Simulation summary

Within LDA on r2SCAN+rVV10 geometries, a Pca2_1 Hf₀.₅Zr₀.₅O₂ (101) slab in vacuum (8 cation layers) (c is the polar axis, cation planes alternate between Hf and Zr, per 1×2 cell of 74 Å²: 1 × F⁻ addition on the positive surface, 1 × O-to-F exchange on the negative surface) (remark: not checked against measurements) is found to have an energy of the crystal that it was cut from relative to the bulk monoclinic (P21/c) phase of 43.3 meV per cation and a vacuum level at the polarization's positive face minus that at its negative face of -0.52 eV.
Within r2SCAN on r2SCAN+rVV10 geometries, Pmn21-HfO₂ (polar orthorhombic) as a freestanding (011) slab 5 cation layers thick (indexed on a 3.4 × 5.1 × 3.8 Å cell, in-plane lattice relaxed, with areas as cut, bare, faces named by its polarization as cut) (remark: not checked against measurements) is found to have an energy of the crystal that it was cut from relative to the bulk monoclinic (P21/c) phase of 125.0 meV per cation.